SnNa4S4 (space group P-421c), uniaxial ε_[110] = +2%, ε⊥ = 0 by r2SCAN meta-GGA -> conduction-band effective mass 0.36 m_e
AgAlPt3O8 (space group R3m), +2% biaxial strain in the (0001) plane, other dimensions held by DFT (PBE) (remark: doubtful) -> conduction-band effective mass 1.25 m_e
InGa3Se3S (space group P3m1), +1.5% biaxial strain in the (0001) plane by PBE+D3(BJ) -> conduction-band effective mass 0.10 m_e
TiZr2HfO8 (space group C222), (001) biaxial strain, ε∥ = -3%, ε⊥ = 0 by DFT-LDA -> conduction-band effective mass 0.67 m_e